Q: What does PBEsol give for the (001) surface of MnS2 in Pa-3 (5.4 Å film)?
A: The work function is 4.8 eV.

Task: estimate the SCAN result for a (001)-oriented CsGaS$_{2}$-mC16 surface (13.8 Å film).
Answer: electron affinity 2.5 eV

Q: What does r²SCAN give for InGa4P5 in Cm?
A: The formation energy is -0.5 eV/atom.

Task: estimate the r²SCAN result for PbSnSeTe in R3m, #160.
Answer: lattice constant a 4.438 Å, lattice constant c 21.73 Å, density 7.156 g/cm³, mean distance to the nearest neighbour 3.088 Å and shortest distance between two atoms 3.030 Å

Q: What does PBEsol give for a (010)-oriented HfTiSi$_{2}$ surface in P2$_{1}$/m, #11 (7.4 Å film)?
A: The mean distance to the nearest neighbour is 2.483 Å, the distance between the film's outermost nuclei is 5.719 Å and the shortest distance between two atoms is 2.362 Å.

Task: estimate the PBEsol result for the (0001) surface of hcp Ni in P63/mmc (6.1 Å film) (remark: doubtful: it includes the strain energy of another functional's geometry).
Answer: surface energy 2.2 J/m2
In the lab, Ni (Fm-3m) shows a mean surface energy of 1.94 J/m² (at melting point, in vacuum, zero creep).

Task: estimate the PET-MAD-S 1.6 (machine-learned potential) result for Cd4ZnHg3Se8 in Cm.
Answer: volume 28 Å³/atom

Q: What does MACE-MPA-0 (machine-learned potential) give for AlGaN2 in Cm?
A: The formation energy is -1.0 eV/atom.

Q: What does r²SCAN give for a two-dimensional structure of ZrNCl in R$\bar{3}$m, #166 (1 layer)?
A: The electron affinity is 4.7 eV.

Task: estimate the PBE result for WO3 in P-421m.
Answer: lattice constant a 7.650 Å and lattice constant c 3.923 Å

Q: What does PET-MAD-S 1.6 (machine-learned potential) give for a (11$\bar{2}$0)-oriented InGaNAs surface in P3m1, #156 (3.8 Å film)?
A: The surface energy is 0.5 J/m2.

Task: estimate the LAK result for the (001) surface of CdSnO3 in Pnma (11.1 Å film) (remark: doubtful: it includes the strain energy of another functional's geometry).
Answer: surface energy 1.4 J/m2

Q: What does PET-OMAD-S (machine-learned potential) give for a (100)-oriented In$_{5}$As$_{3}$Sb$_{2}$ surface in I$\bar{4}$m2, #119 (6.7 Å film)?
A: The surface energy is 0.5 J/m2.

Task: estimate the PBE result for PtNiAl$_{3}$ in P3m1, #156.
Answer: formation energy -0.8 eV/atom

Task: estimate the PET-OMat-S (machine-learned potential) result for a (110)-oriented TiVSi$_{4}$ surface in F222, #22 (6.1 Å film).
Answer: surface energy 2.3 J/m2

Q: What does LDA give for a (001)-oriented TiGe$_{2}$O$_{6}$ surface in C2, #5 (5.8 Å film)?
A: The ionization energy is 7.5 eV.